We ran r2SCAN on Li2CrBr4 (C2/m) and found that its harmonic mean of the directional hole effective masses is 3.202 m₀ and its maximum site-projected spin moment is 3.784 μB.